First-principles data

formula  case  method  remark  conduction band minimum below the vacuum level [eV]
ScSbTe<sub>2</sub>Se  two-dimensional crystal  r2SCAN meta-GGA  doubtful  4.67
ordered CdS<sub>0.5</sub>Se<sub>0.5</sub>  two-dimensional crystal  PBE0@PBE  doubtful  3.98
Sb<sub>2</sub>S<sub>3</sub>  two-dimensional crystal, uniaxially strained by +2.4% along a shortest lattice vector  DFT-LDA  -  5.33
SnO<sub>2</sub>  two-dimensional crystal  r²SCAN+rVV10  -  5.36
ordered ZnSe<sub>0.75</sub>Te<sub>0.25</sub>  two-dimensional crystal  DFT (PBEsol)  doubtful  3.68
WSSe  two-dimensional crystal  revPBE  -  3.69
SiP  two-dimensional crystal, both in-plane lattice constants changed by +1%  HSE06@PBE  -  3.70
ScSbSe2Te  sheet  RPBE  doubtful  4.84